Computed values

| compound | space group | case | theory | remark | result |
|---|---|---|---|---|---|
| Y2PtAl | #123 | - | r2SCAN+SOC | - | DOS near EF (about ±0.4 eV) 0.427 states/eV per atom |
| (11-20)-oriented MgSc2Pd4Sn surface | #166 | d_slab = 6.8 Å | r2SCAN | - | DOS near EF (about ±0.2 eV) 0.493 states/eV per atom |
| (110)-oriented CsAuC2 surface | #123 | d_slab = 16.7 Å | HSEsol | doubtful: it includes the strain energy of another functional's geometry | surface energy 0.13 J/m² |
| La2AsSe | #123 | S-on-Se substitution, substituted fraction x = 1/8 | HSE06 | - | DOS near EF (about ±0.4 eV) 0.300 states/eV per atom |
| Nb2W3Mo2 | #166 | neutral vacancy on the W sublattice (next to 6 Mo and 2 W), relative to the pure elements, supercell of 28 atoms | rev-vdW-DF2 | doubtful: it includes the strain energy of another functional's geometry | formation enthalpy 4.49 eV |
| (100)-oriented Sc6Zr2O surface | #12 | d_slab = 11.6 Å | r2SCAN | - | surface energy 1.41 J/m² |
| Sr2FeO3Br | P4/nmm | - | r2SCAN+D3(BJ) | doubtful: differences from other cells or methods may come from unequal k-meshes, smearings or other settings | spin polarization around the Fermi energy -49.89 % |
| (100)-oriented LiBaGaP2 surface | #12 | d_slab = 16.2 Å | r2SCAN | - | surface energy 0.96 J/m² |
| La3Pt3InGa2 | Amm2 | - | PBEsol | - | bulk modulus B 99 GPa |
| Rh3Cu | R-3m | - | LDA | doubtful: it includes the strain energy of another functional's geometry | E_f 0.06 eV per atom |
| CdInAsS | R3m | (11-20) surface, 12.7 Å film | HISS | - | ionization energy 5.95 eV |
| (010)-oriented GaAlNSb surface | #9 | d_slab = 3.7 Å | PBEsol | - | EA 3.62 eV |
| Ta3Mo | #2 | neutral vacancy on the Mo sublattice, 32-atom host supercell | r2SCAN | - | DOS near EF (about ±0.4 eV) 1.028 states/eV per atom |
| K2PbCr2O8 | #166 | neutral interstitial Pb, 26-atom host supercell | PBEsol+DMFT | - | largest lasting magnetic moment of any d shell in the paramagnetic regime 0.891 μ_B; largest instantaneous d-shell magnetic moment 1.780 μ_B |
| MnPd4Al5 | P4/mmm | (101) surface, 11.8 Å film | HSE06 | doubtful: it includes the strain energy of another functional's geometry | surface energy 1.71 J/m² |
| Hf4Ti4NiPd3 | #6 | - | r2SCAN | - | computed band gap 0.00 eV |